Within r2SCAN meta-GGA, Na₃In₃TeS₈ [R3̄m] is found to have a 3p orbital population per S atom (occupied states) of 4.8 and an occupied S 3p band center relative to the valence band maximum of -2.48 eV.

Within r2SCAN meta-GGA, ScZrPd₂ [P4/mmm] is found to have a 3d orbital population per Sc atom (occupied states) of 1.7, a mean energy of the filled scandium 3d states measured from the Fermi level of -2.54 eV, a 4d orbital population per Zr atom (occupied states) of 2.9, a mean energy of the filled zirconium 4d states measured from the Fermi level of -2.22 eV, a 4d orbital population per Pd atom (occupied states) of 9.2 and a mean energy of the filled palladium 4d states measured from the Fermi level of -3.73 eV.

CsRbMgBr₄ [P2₁/m] was studied in r2SCAN+rVV10, where its 5p orbital population per Cs atom (occupied states) equals 6.0, its occupied Cs 5p band center relative to the valence band maximum equals -6.53 eV, its 4p orbital population per Rb atom (occupied states) equals 6.0, its occupied Rb 4p band center relative to the valence band maximum equals -9.16 eV, its 4p orbital population per Br atom (occupied states) equals 5.7 and its occupied Br 4p band center relative to the valence band maximum equals -1.02 eV.

Within r2SCAN+rVV10, C₁₈H₁₀FeN₆Ni [Pnnm] is found to have a 2p orbital population per N atom (occupied states) of 3.5, an occupied N 2p band center relative to the valence band maximum of -5.10 eV, a 1s orbital population per H atom (occupied states) of 0.6 and an occupied H 1s band center relative to the valence band maximum of -7.21 eV.

Within r2SCAN meta-GGA, HfCoZn3 [P21/m] is found to have a 5d orbital population per Hf atom (occupied states) of 3.5, a mean energy of the filled hafnium 5d states measured from the Fermi level of -2.49 eV, a 3d orbital population per Co atom (occupied states) of 8.1, a mean energy of the filled cobalt 3d states measured from the Fermi level of -1.67 eV, a 3d orbital population per Zn atom (occupied states) of 10 and a mean energy of the filled zinc 3d states measured from the Fermi level of -7.60 eV.

BaCaZn4 [Immm] was studied in r2SCAN meta-GGA, where its 5p orbital population per Ba atom (occupied states) equals 6.0, its mean energy of the filled barium 5p states measured from the Fermi level equals -13.76 eV, its 3d orbital population per Zn atom (occupied states) equals 10 and its mean energy of the filled zinc 3d states measured from the Fermi level equals -7.38 eV.

Within r2SCAN+rVV10, Na₂LaAcS₄ [P2/m] is found to have a 5d orbital population per La atom (occupied states) of 1.7, a 4f orbital population per La atom (occupied states) of 0.2, an occupied La 4f band center relative to the valence band maximum of -0.64 eV, a 6d orbital population per Ac atom (occupied states) of 1.8, a 5f orbital population per Ac atom (occupied states) of 0.5 and an occupied Ac 5f band center relative to the valence band maximum of -1.83 eV.

Within r2SCAN+rVV10, C8H16CuN6O7 [P-1] is found to have a 2p orbital population per N atom (occupied states) of 3.7, an occupied N 2p band center relative to the valence band maximum of -5.73 eV, a 1s orbital population per H atom (occupied states) of 0.5 and an occupied H 1s band center relative to the valence band maximum of -7.49 eV.

NbCr₄Al [F4̄3m] was studied in r2SCAN meta-GGA, where its 4d orbital population per Nb atom (occupied states) equals 4.3, its mean energy of the filled niobium 4d states measured from the Fermi level equals -2.07 eV, its 3d orbital population per Cr atom (occupied states) equals 5.2, its mean energy of the filled chromium 3d states measured from the Fermi level equals -1.96 eV, its 3p orbital population per Al atom (occupied states) equals 2.3 and its mean energy of the filled aluminum 3p states measured from the Fermi level equals -3.23 eV.

Within r2SCAN meta-GGA, CmCoH₆ [R3̄m] is found to have a Cm 6d orbital occupancy per atom of 1.9, a center of gravity of occupied Cm 6d states relative to the valence band edge E_v of -3.79 eV, a Cm 5f orbital occupancy per atom of 7.1, a center of gravity of occupied Cm 5f states relative to the valence band edge E_v of -2.74 eV, a 3d orbital population per Co atom (occupied states) of 7.9 and an occupied Co 3d band center relative to the valence band maximum of -1.67 eV.

Within r2SCAN+rVV10, SnBi2 [C2/m] is found to have a 6p orbital population per Bi atom (occupied states) of 3.1 and a mean energy of the filled bismuth 6p states measured from the Fermi level of -2.73 eV.

Mg₂MnPd₆ [P4₂/mnm] was studied in r2SCAN meta-GGA, where its 3d orbital population per Mn atom (occupied states) equals 5.5, its mean energy of the filled manganese 3d states measured from the Fermi level equals -3.09 eV, its 4d orbital population per Pd atom (occupied states) equals 9.5 and its mean energy of the filled palladium 4d states measured from the Fermi level equals -2.74 eV.

Within r2SCAN+rVV10, Cs3Au3As2 [R-3m] is found to have a 5p orbital population per Cs atom (occupied states) of 6.0, an occupied Cs 5p band center relative to the valence band maximum of -9.33 eV, a 5d orbital population per Au atom (occupied states) of 9.8, an occupied Au 5d band center relative to the valence band maximum of -3.46 eV, a 4s orbital population per As atom (occupied states) of 1.7 and an occupied As 4s band center relative to the valence band maximum of -10.13 eV.

Within r2SCAN meta-GGA, Ca2Au3GaAl4 [P-4m2] is found to have a 5d orbital population per Au atom (occupied states) of 9.6, a mean energy of the filled gold 5d states measured from the Fermi level of -5.57 eV, a 4s orbital population per Ga atom (occupied states) of 1.1, a mean energy of the filled gallium 4s states measured from the Fermi level of -6.70 eV, a 4p orbital population per Ga atom (occupied states) of 2.6 and a mean energy of the filled gallium 4p states measured from the Fermi level of -3.38 eV.

YScZr₂As₄ [P2/m] was studied in r2SCAN meta-GGA, where its 4d orbital population per Y atom (occupied states) equals 2.2, its 3d orbital population per Sc atom (occupied states) equals 1.8, its mean energy of the filled scandium 3d states measured from the Fermi level equals -2.95 eV, its 4d orbital population per Zr atom (occupied states) equals 2.9, its mean energy of the filled zirconium 4d states measured from the Fermi level equals -3.24 eV and its 4s orbital population per As atom (occupied states) equals 1.5.

Within r2SCAN meta-GGA, SrCuSn₆ [P4/mmm] is found to have a 3d orbital population per Cu atom (occupied states) of 9.7, a mean energy of the filled copper 3d states measured from the Fermi level of -3.44 eV, a 5s orbital population per Sn atom (occupied states) of 1.6, a mean energy of the filled tin 5s states measured from the Fermi level of -6.88 eV, a 5p orbital population per Sn atom (occupied states) of 2.6 and a mean energy of the filled tin 5p states measured from the Fermi level of -3.23 eV.

Y₂MoC₂ [P4₂/mnm] was studied in r2SCAN meta-GGA, where its 4d orbital population per Y atom (occupied states) equals 2.0, its 4d orbital population per Mo atom (occupied states) equals 4.9, its mean energy of the filled molybdenum 4d states measured from the Fermi level equals -3.15 eV, its 2p orbital population per C atom (occupied states) equals 3.2 and its mean energy of the filled carbon 2p states measured from the Fermi level equals -3.39 eV.

Sr₂CaAu₄Ga₃ [P4̄m2] was studied in r2SCAN meta-GGA, where its 5d orbital population per Au atom (occupied states) equals 9.7, its mean energy of the filled gold 5d states measured from the Fermi level equals -4.98 eV, its 4s orbital population per Ga atom (occupied states) equals 1.5, its mean energy of the filled gallium 4s states measured from the Fermi level equals -6.27 eV, its 4p orbital population per Ga atom (occupied states) equals 2.7 and its mean energy of the filled gallium 4p states measured from the Fermi level equals -2.66 eV.

Within r2SCAN+U, Ba₃Fe₂AlO₉ [P3̄m1] is found to have a 5p orbital population per Ba atom (occupied states) of 5.9, a mean energy of the filled barium 5p states measured from the Fermi level of -9.71 eV, a 3d orbital population per Fe atom (occupied states) of 5.7, a mean energy of the filled iron 3d states measured from the Fermi level of -5.51 eV, a 3p orbital population per Al atom (occupied states) of 0.6 and a mean energy of the filled aluminum 3p states measured from the Fermi level of -3.84 eV.

Within r2SCAN meta-GGA, Sr₄Au₃Sn [Pmm2] is found to have a 5d orbital population per Au atom (occupied states) of 9.8, a mean energy of the filled gold 5d states measured from the Fermi level of -4.61 eV, a 5s orbital population per Sn atom (occupied states) of 1.7, a mean energy of the filled tin 5s states measured from the Fermi level of -6.99 eV, a 5p orbital population per Sn atom (occupied states) of 3.9 and a mean energy of the filled tin 5p states measured from the Fermi level of -1.49 eV.

Within r2SCAN meta-GGA, Sc₃Sb₂S [P3̄m1] is found to have a 3p orbital population per S atom (occupied states) of 4.8 and a mean energy of the filled sulfur 3p states measured from the Fermi level of -5.32 eV.

Within r2SCAN meta-GGA, ScAg2Bi [P4/mmm] is found to have a 3d orbital population per Sc atom (occupied states) of 1.9, a mean energy of the filled scandium 3d states measured from the Fermi level of -2.02 eV, a 4d orbital population per Ag atom (occupied states) of 9.8, a mean energy of the filled silver 4d states measured from the Fermi level of -4.90 eV, a 6s orbital population per Bi atom (occupied states) of 1.7 and a mean energy of the filled bismuth 6s states measured from the Fermi level of -11.59 eV.

Within r2SCAN meta-GGA, NiInHfS₃ [P1̄] is found to have a 3d orbital population per Ni atom (occupied states) of 8.7, a mean energy of the filled nickel 3d states measured from the Fermi level of -1.98 eV, a 5s orbital population per In atom (occupied states) of 1.8, a mean energy of the filled indium 5s states measured from the Fermi level of -3.38 eV, a 5p orbital population per In atom (occupied states) of 1.0 and a 5d orbital population per Hf atom (occupied states) of 2.8.

Within r2SCAN+rVV10, MnTiTe₄ [P2/m] is found to have a 3d orbital population per Mn atom (occupied states) of 5.5, a mean energy of the filled manganese 3d states measured from the Fermi level of -3.33 eV, a 3d orbital population per Ti atom (occupied states) of 2.8, a mean energy of the filled titanium 3d states measured from the Fermi level of -2.29 eV, a 5s orbital population per Te atom (occupied states) of 1.9 and a mean energy of the filled tellurium 5s states measured from the Fermi level of -11.12 eV.

Within r2SCAN meta-GGA, CaPt₂ZnGa [I4̄m2] is found to have a 5d orbital population per Pt atom (occupied states) of 9.2, a mean energy of the filled platinum 5d states measured from the Fermi level of -3.41 eV, a 3d orbital population per Zn atom (occupied states) of 10, a mean energy of the filled zinc 3d states measured from the Fermi level of -7.38 eV, a 4s orbital population per Ga atom (occupied states) of 1.4 and a mean energy of the filled gallium 4s states measured from the Fermi level of -6.80 eV.

Within r2SCAN meta-GGA, Sc₃IrGa₂Al₃ [P6̄2m] is found to have a 4p orbital population per Ga atom (occupied states) of 2.7, a mean energy of the filled gallium 4p states measured from the Fermi level of -2.32 eV, a 3p orbital population per Al atom (occupied states) of 2.3 and a mean energy of the filled aluminum 3p states measured from the Fermi level of -3.36 eV.

YRuGa₂ [Pnma] was studied in r2SCAN meta-GGA, where its 4p orbital population per Ga atom (occupied states) equals 2.1 and its mean energy of the filled gallium 4p states measured from the Fermi level equals -3.22 eV.

CsPu3O9 [P-1] was studied in r2SCAN+U, where its 5p orbital population per Cs atom (occupied states) equals 5.9, its occupied Cs 5p band center relative to the valence band maximum equals -7.35 eV, its 6d orbital population per Pu atom (occupied states) equals 1.5, its occupied Pu 6d band center relative to the valence band maximum equals -3.89 eV, its 5f orbital population per Pu atom (occupied states) equals 4.8 and its occupied Pu 5f band center relative to the valence band maximum equals -2.01 eV.

Within r2SCAN meta-GGA, Ti2Pd3Au6 [C2/m] is found to have a 3d orbital population per Ti atom (occupied states) of 2.8, a mean energy of the filled titanium 3d states measured from the Fermi level of -2.41 eV, a 4d orbital population per Pd atom (occupied states) of 9.4, a mean energy of the filled palladium 4d states measured from the Fermi level of -2.92 eV, a 5d orbital population per Au atom (occupied states) of 9.6 and a mean energy of the filled gold 5d states measured from the Fermi level of -4.90 eV.

Within r2SCAN meta-GGA, La₂Ir [Pnma] is found to have a 5d orbital population per La atom (occupied states) of 2.2, a mean energy of the filled lanthanum 5d states measured from the Fermi level of -2.09 eV, a 4f orbital population per La atom (occupied states) of 0.2, a mean energy of the filled lanthanum 4f states measured from the Fermi level of -2.19 eV, a 5d orbital population per Ir atom (occupied states) of 7.9 and a mean energy of the filled iridium 5d states measured from the Fermi level of -2.70 eV.

Within r2SCAN+rVV10, La₈Bi₅Sb [I4̄] is found to have a 6p orbital population per Bi atom (occupied states) of 3.6, a mean energy of the filled bismuth 6p states measured from the Fermi level of -2.51 eV, a 5s orbital population per Sb atom (occupied states) of 1.5, a mean energy of the filled antimony 5s states measured from the Fermi level of -9.38 eV, a 5p orbital population per Sb atom (occupied states) of 3.6 and a mean energy of the filled antimony 5p states measured from the Fermi level of -2.65 eV.

ScTiRuRh [P4mm] was studied in r2SCAN meta-GGA, where its 3d orbital population per Sc atom (occupied states) equals 1.8, its mean energy of the filled scandium 3d states measured from the Fermi level equals -2.63 eV, its 3d orbital population per Ti atom (occupied states) equals 2.7, its mean energy of the filled titanium 3d states measured from the Fermi level equals -2.83 eV, its 4d orbital population per Ru atom (occupied states) equals 7.4 and its mean energy of the filled ruthenium 4d states measured from the Fermi level equals -2.76 eV.